First-principles data

Compound, System, Functional, Remark, Effective electron–electron correlation energy U [eV]
one N atom replacing one O atom in a-InGaZnO4 at a reduced density of 5.53 g/cm³, "at an O site originally bonded to Ga at 1.88 Å, Zn at 1.99 Å, Ga at 2.02 Å, In at 2.31 Å", DD-PBE0, "a learned potential made the glass; not checked against measurements, and a related check on crystals missed; a single hole may be bound too weakly; one site in one model", -1.19